DFT results

| formula | symmetry | theory | result |
|---|---|---|---|
| triclinic FeCuBr₃Cl | #1 | r²SCAN+U+rVV10 | number of 3d electrons per copper atom in filled states 9.7; occupied Cu 3d band center relative to the valence band maximum -0.79 eV; number of 3d electrons per iron atom in filled states 6.0; occupied Fe 3d band center relative to the valence band maximum -6.19 eV; number of 4p electrons per bromine atom in filled states 5.5; occupied Br 4p band center relative to the valence band maximum -2.87 eV |
| tetragonal In₈Cu₄La | #139 | DFT-r2SCAN | number of 5d electrons per lanthanum atom in filled states 2.4; mean energy of the filled lanthanum 5d states measured from the Fermi level -2.54 eV; number of 4f electrons per lanthanum atom in filled states 0.2; mean energy of the filled lanthanum 4f states measured from the Fermi level -1.20 eV; number of 3d electrons per copper atom in filled states 9.8; mean energy of the filled copper 3d states measured from the Fermi level -3.40 eV |
| ThCr2Si2-type Ru₂BaAs₂ | #139 | DFT-r2SCAN | number of 4p electrons per arsenic atom in filled states 3.7; mean energy of the filled arsenic 4p states measured from the Fermi level -4.02 eV |
| CuGaZrTe3 | P21/m | r²SCAN+rVV10 | number of 3d electrons per copper atom in filled states 9.8; occupied Cu 3d band center relative to the valence band maximum -3.02 eV; number of 4s electrons per gallium atom in filled states 1.8; occupied Ga 4s band center relative to the valence band maximum -4.76 eV; number of 4p electrons per gallium atom in filled states 1.3; number of 4d electrons per zirconium atom in filled states 2.9 |